compound; space group; theory; intrinsic spin Hall conductivity calculated with HSE06 [ħ/e S/cm]; SHC for spin along the spin-current direction (HSE06) [ħ/e S/cm]
Au3TlSi; Amm2; HSE06, intrinsic part, bands filled at 300 K; 8; 197
Mg2IrPt2Zn; No. 156; HSE06, intrinsic part, bands filled at 300 K; 233; 140
BaZn2Bi2; I4/mmm; HSE06, intrinsic part, bands filled at 300 K; 21; 166
Ir3ZnGa2; P4/mmm; HSE06, intrinsic part, bands filled at 300 K; 243; 63
Rh3ZnAl2; No. 123; HSE06, intrinsic part, bands filled at 300 K; 164; 24